r2SCAN+rVV10 predicts that a 5-layer stack of MoS2 in AbA BcB CaC AbA CaC stacking (sites lettered from the bottom, anions in capitals) (remark: not checked against measurements) has an E_VBM(Γ) − E_vac (top side) of -5.507 eV, a layer 1 character of the valence-band maximum (bottom layer = 1) of 1 %, a layer 2 character of the valence-band maximum (bottom layer = 1) of 12 %, a layer 3 character of the valence-band maximum (bottom layer = 1) of 36 %, a layer 4 character of the valence-band maximum (bottom layer = 1) of 41 % and a layer 5 character of the valence-band maximum (bottom layer = 1) of 10 %.
rev-vdW-DF2 with spin-orbit coupling gives a 5-layer stack of WS2 in AbA BcB CbC BcB CbC stacking (bottom-up stacking notation, uppercase anions) (remark: not checked against measurements) an E_VBM(Γ) − E_vac (top side) of -5.368 eV, a layer 1 character of the valence-band maximum (bottom layer = 1) of 5 %, a layer 2 character of the valence-band maximum (bottom layer = 1) of 25 %, a layer 3 character of the valence-band maximum (bottom layer = 1) of 38 %, a layer 4 character of the valence-band maximum (bottom layer = 1) of 26 % and a layer 5 character of the valence-band maximum (bottom layer = 1) of 6 %.
DFT-LDA gives a parallel bilayer of WSe2 in AbA BcB stacking (under a vertical pressure of 0.5 GPa, sites lettered from the bottom, anions in capitals) (remark: not checked against measurements) a valence band edge referenced to the upper vacuum level of -5.206 eV and a CBM vs. vacuum (top surface) of -3.960 eV.
rev-vdW-DF2 with spin-orbit coupling predicts that a 5-layer stack of BN in Ab Bc Ab Ba Ab stacking (bottom-up stacking notation, uppercase anions) (remark: not checked against measurements) has a valence-band maximum (VBM) energy referenced to the upper vacuum level, at a fraction 0.93 of the path from Γ to K of -6.036 eV, a layer 1 character of the valence-band maximum (bottom layer = 1) of 0.00 %, a layer 2 character of the valence-band maximum (bottom layer = 1) of 1 %, a layer 3 character of the valence-band maximum (bottom layer = 1) of 20 %, a layer 4 character of the valence-band maximum (bottom layer = 1) of 44 % and a layer 5 character of the valence-band maximum (bottom layer = 1) of 35 %.
HSE06 on r2SCAN+rVV10 geometries gives a bilayer of α-In2Se3 (fourfold side up) on α-In2Se3 (fourfold side down) in AbBcA BcAaB stacking (bottom-up stacking notation, uppercase anions) (remark: not checked against measurements) a valence band edge relative to the vacuum level above the top surface (at 0.33 of the distance from Γ to M) of -5.507 eV, a layer 1 character of the valence-band maximum (bottom layer = 1) of 50 %, a layer 2 character of the valence-band maximum (bottom layer = 1) of 50 %, a CBM energy at the Γ point referenced to the top-surface vacuum level of -4.135 eV, a layer-resolved CBM weight (layer 1, numbered bottom to top) of 50 % and a layer-resolved CBM weight (layer 2, numbered bottom to top) of 50 %.